crystal; space group; case; method; average displacement of first-nearest-neighbor atoms away from the defect site [Å]; max. displacement of host atoms [Å]
InTeI; C2/m, monoclinic; neutral tellurium-on-iodine antisite (Te_I), cell size N_atoms = 36; r²SCAN+D3(BJ); -0.120; 0.166